1. DyLa2K3Te6 [C2/m, #12]: r²SCAN+rVV10 volume 37.2 Å³/atom
2. Y4As3Te [Pmmm, #47]: r²SCAN+rVV10 volume 25.5 Å³/atom
3. Zn5Pt4Ni [P4/mmm, #123]: DFT-r2SCAN volume 13.7 Å³/atom
4. Fe2MoV [P4/mmm, #123]: DFT-r2SCAN volume 13.2 Å³/atom
5. TaY2LiO6 [R3, #146]: DFT-r2SCAN volume 12.9 Å³/atom
6. Sr2AgSb [Amm2]: r²SCAN+rVV10 volume 32.4 Å³/atom
7. Sn4HgBr8 [C2/m, #12]: r²SCAN+rVV10 volume 34.3 Å³/atom
8. ZnLa2Sr [P4/mmm, #123]: DFT-r2SCAN volume 37.1 Å³/atom
9. Ra2MnAs2 [Ibam]: r²SCAN+rVV10 volume 32.6 Å³/atom
10. Cu2Y2Sb [P4/mbm, #127]: DFT-r2SCAN volume 21.1 Å³/atom
11. La2Fe5B4 [Fmmm]: DFT-r2SCAN volume 12.8 Å³/atom
12. Sm2SeCl4 [C2/c, #15]: r²SCAN+rVV10 volume 25.0 Å³/atom
13. Ga3Zn4AuLa2 [P-4m2, #115]: DFT-r2SCAN volume 19.8 Å³/atom
14. Hf3NbAl2C2 [P3m1]: DFT-r2SCAN volume 16.0 Å³/atom
15. AlRhNiMn [F-43m, #216]: DFT-r2SCAN volume 12.9 Å³/atom
16. PtKRbSe2 [Imm2, #44]: r²SCAN+rVV10 volume 27.6 Å³/atom